AlCu4Pt2 [R3m, No. 160] / PET-OMat-S (machine-learned potential) / average volume per atom 13.6 Å³ per atom
InPSZn [R3m, No. 160] / MACE-MPA-0+D3(BJ) (machine-learned potential) (remark: without LO-TO splitting) / highest phonon wavenumber at q = 0 (without LO–TO splitting) 348 cm^-1
LiBa2O6Br [Fm-3m] / PBEsol / electron effective mass m* 0.48 m_e
Cr3Sb2V3 [R32, No. 155] / PBEsol / average volume per atom 13.8 Å³ per atom
O8P2Zn3 [P-1, No. 2] / N12 / computed VBM–CBM gap 3.73 eV
CHf2N [P4/nmm, No. 129] / revTPSS (remark: doubtful: it includes the strain energy of another functional's geometry) / relative energy vs. Pmm2 ordering 11.99 meV atom⁻¹
Ir4MnMo3 [Cmmm, No. 65] / optPBE-vdW / mean density of states in a window of roughly ±0.2 eV centred on EF 0.714 states/eV per atom / near-EF spin polarization 4.42 % / highest spin magnetic moment among all atomic sites 2.256 μB
BePbSTe [I-4m2, No. 119] / SevenNet-l3i5 (machine-learned potential) (remark: without LO-TO splitting) / highest phonon wavenumber at q = 0 (without LO–TO splitting) 684 cm^-1